formula, space group, system, functional, result
Ti4Be5Si3, Amm2, -, DFT (r2SCAN), density 3.79 g/cm³; energy above competing phases 41 meV/atom; cohesive energy 4.81 eV/atom; states at Fermi level 0.45 per eV per atom
ZnAlAsSe, Pmm2, temperature: 300, "Boltzmann equation in PET-MAD, on a structure that the potential relaxed and DFT didn't", share of the lattice thermal conductivity that is tunnelling between modes at 300 K by the Boltzmann equation in a learned potential 0.25 %; share of the heat-carrying phonons' scattering that is by four-phonon collisions at 300 K by the Boltzmann equation in a learned potential 10.0 %; free path beyond which half of the heat is carried at 300 K by the Boltzmann equation in a learned potential 209.5 nm; lattice thermal conductivity along a at 300 K by the Boltzmann equation in a learned potential 17.43 W/(m K); lattice thermal conductivity along b at 300 K by the Boltzmann equation in a learned potential 21.34 W/(m K); lattice thermal conductivity along c at 300 K by the Boltzmann equation in a learned potential 14.88 W/(m K)